Simulation summary

compound & symmetry & case & functional & remark & result \\
\hline
V_Si at the Si/W-terminated C11b WSi₂(103) surface & - & ideal truncation of the bulk crystal & RPBE + transition-state theory with r2SCAN vibrations & the same calculation in r2SCAN missed its lab check on pure metals' adatoms; this ideal face wouldn't be stable in equilibrium; may not be converged with the cell's size & log₁₀ δD (surface mass transport, cm³/s, 100 °C, along [010], stoichiometric) -37.9; log₁₀ δD (surface mass transport, cm³/s, 300 °C, along [010], stoichiometric) -28.4; log₁₀ δD (surface mass transport, cm³/s, 400 °C, along [010], stoichiometric) -25.7 \\
a Ge dangling bond (backed by three O) near the interface of GeO2 on Ge(110) & - & 2.0 Å into the amorphous GeO2 from interface 2 & HSE06 hybrid DFT & one site in one model & net spin magnetic moment in charge state 0 1 μB; minimum bond length at the Ge atom (Ge–O bond), charge state 0 1.751 Å; IAO charge of the Ge atom, charge state 0 1.22 e; maximum on-site spin moment from Hirshfeld partitioning, on Ge, charge state 0 0.53 μB \\
hydroxylated α-cristobalite SiO₂(101) (single silanols, 4.9 OH/nm²) & - & C atom (in a molecule with no bond to the surface; bonded to 2 C and 2 Co) of intact adsorbed dicobalt hexacarbonyl tert-butylacetylene, θ = 0.61 nm⁻² & r2SCAN on r2SCAN+rVV10 geometries & - & ground-state q_Bader(C) -0.34 e; C Bader charge (core-hole state, incl. hole charge) -1.19 e; adsorbate Bader electron gain in the core-hole state (overstates charge transfer) 0.04 \\
orthorhombic Hf₀.₅Zr₀.₅O₂ slab between the (111) surfaces of two TiN electrodes, with a further 5.6 O atoms per square nanometre & - & O atom (bonded to 2 Hf at 2.05 to 2.30 Å and 2 Zr at 2.10 to 2.46 Å; 2.5 Å from the defect's centre; 4.1 Å into the orthorhombic Hf0.5Zr0.5O2 from the electrode's outer plane that the polarization points away from) at an O vacancy (4.0 Å into the orthorhombic Hf0.5Zr0.5O2 from the electrode's outer plane that the polarization points away from) in a stack & PBEsol ΔSCF on r2SCAN geometries & atoms' shifts narrowly missed their lab check; one small model of the interface; the oxide has a head-to-head domain wall & XPS binding-energy shift of O 1s from the same atom's defect-free value -0.05 eV; initial-state O 1s binding energy shift relative to the same atom in the defect-free structure 0.06 eV; final-state contribution to the O 1s core-level shift relative to the same atom without the defect -0.11 eV \\
Ni₃Al (trinickel aluminide) & Pm-3m, No. 221 & randomly distributed Ni vacancies, 12.0 per 100 lattice sites, i.e. 16% of the Ni sublattice, ferromagnetic initialization, static lattice, directionally averaged, two-current model & PBEsol + Kubo-Greenwood & spin mixing could raise it; spin-orbit coupling, which is left out, would probably raise it; any ferromagnetism of this host is weak, and may not be real; a cell changed shape, which a film might not allow & residual electrical resistivity 68.5 μΩ·cm; ρ_res/c (c = defect concentration) 5.7 μΩ cm per % of sites \\
single B atom on a freestanding 1H-WS₂ monolayer with one S vacancy in the top surface & - & from-above landing site & HSE06-D3(BJ) on r2SCAN+rVV10 geometries & - & net spin moment 1 μB; calculated Eg at Γ (80-atom periodic sheet) 0.65 eV \\
cubic Y2O3 & Ia-3 & Al on Y's site next to Zr on Y's site, charge 0, spin 1/2, on the Y site with 6 O at a mean 2.28 Å and the Y site with 6 O at a mean 2.28 Å, about C1 symmetry, nucleus: Zr with 6 O at 2.01 to 2.23 Å, part of the defect, 6.01 Å from the atom with the most spin & HSE06 hybrid DFT & hardly checked against measurements for such a metal; the isotropic part is numerically unsure by about 3 MHz; the isotropic part lacks core polarization & ⁹¹Zr hyperfine interaction tensor eigenvalue closest to zero -0.18 MHz; ⁹¹Zr principal hyperfine coupling constant of intermediate magnitude -0.19 MHz; A(⁹¹Zr) principal value (largest in magnitude) -0.27 MHz \\
HfZrO₄ (HZO) & Pc, No. 7 & (Ga(Hf)–Ti(Hf)) defect complex, ordered alloy, lowest-energy configuration for each charge state & DD-r2SCAN & the pair may not be bound; the supercell may bias an open shell's anisotropy; not checked against measurements & ∂E^f/∂ε_biax, (001) plane, tensile ε > 0, q = -3, EF = VBM -74 meV/%; rate of change of formation energy with axial tensile strain, stress applied along [100] only, charge -3, electron chemical potential at the valence band maximum 23 meV/% \\